crystal & space group & theory & shear modulus [GPa] & Young's modulus [GPa] \\
\hline
Re$_{3}$Ir$_{4}$ & P6$_{3}$/m, #176 & r2SCAN & 225 & 568 \\
La$_{2}$Pd$_{3}$O$_{9}$ & I23, #197 & r2SCAN & 55 & 138 \\
CsPd2Sb2 & C2/m & r2SCAN & 14 & 35 \\
zirconium nitride fluoride & P2$_{1}$/c, #14 & r2SCAN+rVV10 & 69 & 181 \\